Q: What does r²SCAN give for Pu5Ru3 [I4/mcm]?
A: The bare plasma frequency ωpl is 1.93 eV, the RMS Fermi velocity is 1.40 ×10⁵ m/s, the interconnect figure of merit ρλ is 24.8 ×10⁻¹⁶ Ω m² and the degree of spin polarization of the current is -45 %.

Q: What does r²SCAN give for Ta4Rh3Pd9 [P-6m2]?
A: The bare plasma frequency ωpl is 2.54 eV, the RMS Fermi velocity is 3.77 ×10⁵ m/s, the interconnect figure of merit ρλ is 34.1 ×10⁻¹⁶ Ω m², the lowest plasma frequency ωp is 2.16 eV, the maximum plasma energy ħω_p is 2.71 eV and the resistivity–mean free path product along the best axis is 29.9 ×10⁻¹⁶ Ω m².

Q: What does r²SCAN give for MgAgGa [Pmma]?
A: The bare plasma frequency ωpl is 7.37 eV, the RMS Fermi velocity is 11.3 ×10⁵ m/s, the interconnect figure of merit ρλ is 10.8 ×10⁻¹⁶ Ω m², the lowest plasma frequency ωp is 6.19 eV, the maximum plasma energy ħω_p is 7.91 eV and the resistivity–mean free path product along the best axis is 9.67 ×10⁻¹⁶ Ω m².

Task: estimate the r²SCAN result for Sc2Ti4Ge3C3 [C2/c].
Answer: bare plasma frequency ωpl 3.26 eV, RMS Fermi velocity 4.01 ×10⁵ m/s, interconnect figure of merit ρλ 19.7 ×10⁻¹⁶ Ω m², lowest plasma frequency ωp 2.09 eV, maximum plasma energy ħω_p 3.75 eV and resistivity–mean free path product along the best axis 15.5 ×10⁻¹⁶ Ω m²

Q: What does r²SCAN give for SrMgPd2Ge2 [P-3m1]?
A: The bare plasma frequency ωpl is 5.22 eV, the RMS Fermi velocity is 7.33 ×10⁵ m/s, the interconnect figure of merit ρλ is 13.7 ×10⁻¹⁶ Ω m², the lowest plasma frequency ωp is 2.51 eV, the maximum plasma energy ħω_p is 6.14 eV and the resistivity–mean free path product along the best axis is 10.2 ×10⁻¹⁶ Ω m².

Q: What does r²SCAN give for In2AsSe [R-3m]?
A: The bare plasma frequency ωpl is 5.80 eV, the RMS Fermi velocity is 12.5 ×10⁵ m/s, the interconnect figure of merit ρλ is 18.7 ×10⁻¹⁶ Ω m², the lowest plasma frequency ωp is 5.49 eV, the maximum plasma energy ħω_p is 5.95 eV and the resistivity–mean free path product along the best axis is 17.8 ×10⁻¹⁶ Ω m².

Task: estimate the r²SCAN+rVV10 result for CaLaBi [I4/mmm].
Answer: bare plasma frequency ωpl 2.23 eV, RMS Fermi velocity 3.73 ×10⁵ m/s, interconnect figure of merit ρλ 37.4 ×10⁻¹⁶ Ω m², lowest plasma frequency ωp 0.96 eV, maximum plasma energy ħω_p 2.65 eV and resistivity–mean free path product along the best axis 26.4 ×10⁻¹⁶ Ω m²

Task: estimate the r²SCAN result for Pd6Au5Zn [Cmmm].
Answer: bare plasma frequency ωpl 5.49 eV, RMS Fermi velocity 7.77 ×10⁵ m/s, interconnect figure of merit ρλ 14.4 ×10⁻¹⁶ Ω m², lowest plasma frequency ωp 5.45 eV, maximum plasma energy ħω_p 5.54 eV and resistivity–mean free path product along the best axis 14.1 ×10⁻¹⁶ Ω m²

Q: What does r²SCAN give for Ti3Mn2In [P4/mmm]?
A: The bare plasma frequency ωpl is 2.70 eV, the RMS Fermi velocity is 3.28 ×10⁵ m/s, the interconnect figure of merit ρλ is 23.6 ×10⁻¹⁶ Ω m², the lowest plasma frequency ωp is 1.27 eV, the maximum plasma energy ħω_p is 3.18 eV and the resistivity–mean free path product along the best axis is 16.8 ×10⁻¹⁶ Ω m².

Task: estimate the r²SCAN result for La2In8Sn [P4/mmm].
Answer: bare plasma frequency ωpl 4.32 eV, RMS Fermi velocity 6.32 ×10⁵ m/s, interconnect figure of merit ρλ 18.3 ×10⁻¹⁶ Ω m², lowest plasma frequency ωp 4.31 eV, maximum plasma energy ħω_p 4.33 eV and resistivity–mean free path product along the best axis 17.5 ×10⁻¹⁶ Ω m²

Task: estimate the r²SCAN result for Ti2VMo [F-43m].
Answer: bare plasma frequency ωpl 5.77 eV, RMS Fermi velocity 4.11 ×10⁵ m/s, interconnect figure of merit ρλ 6.62 ×10⁻¹⁶ Ω m² and degree of spin polarization of the current 16 %

Q: What does r²SCAN give for ZnIn14Sn [P4/mmm]?
A: The bare plasma frequency ωpl is 8.75 eV, the RMS Fermi velocity is 13.2 ×10⁵ m/s, the interconnect figure of merit ρλ is 8.90 ×10⁻¹⁶ Ω m², the lowest plasma frequency ωp is 8.13 eV, the maximum plasma energy ħω_p is 9.05 eV and the resistivity–mean free path product along the best axis is 8.35 ×10⁻¹⁶ Ω m².

Task: estimate the r²SCAN result for HfTi5Al3 [P63/mcm].
Answer: bare plasma frequency ωpl 2.34 eV, RMS Fermi velocity 1.86 ×10⁵ m/s, interconnect figure of merit ρλ 19.1 ×10⁻¹⁶ Ω m², lowest plasma frequency ωp 1.97 eV, maximum plasma energy ħω_p 2.94 eV and resistivity–mean free path product along the best axis 11.6 ×10⁻¹⁶ Ω m²

Task: estimate the r²SCAN result for Mg2PdIn [P63/mmc].
Answer: bare plasma frequency ωpl 6.17 eV, RMS Fermi velocity 9.15 ×10⁵ m/s, interconnect figure of merit ρλ 12.7 ×10⁻¹⁶ Ω m², lowest plasma frequency ωp 4.76 eV, maximum plasma energy ħω_p 6.77 eV and resistivity–mean free path product along the best axis 11.0 ×10⁻¹⁶ Ω m²

Task: estimate the r²SCAN result for Ni7SnP2 [I4/mmm].
Answer: bare plasma frequency ωpl 4.05 eV, RMS Fermi velocity 3.50 ×10⁵ m/s, interconnect figure of merit ρλ 12.2 ×10⁻¹⁶ Ω m², lowest plasma frequency ωp 3.08 eV, maximum plasma energy ħω_p 4.45 eV and resistivity–mean free path product along the best axis 9.65 ×10⁻¹⁶ Ω m²

Q: What does r²SCAN+U+rVV10 give for KCuSbI6 [C2]?
A: The bare plasma frequency ωpl is 1.93 eV, the RMS Fermi velocity is 3.98 ×10⁵ m/s, the interconnect figure of merit ρλ is 56.5 ×10⁻¹⁶ Ω m², the lowest plasma frequency ωp is 1.39 eV, the maximum plasma energy ħω_p is 2.48 eV and the resistivity–mean free path product along the best axis is 37.3 ×10⁻¹⁶ Ω m².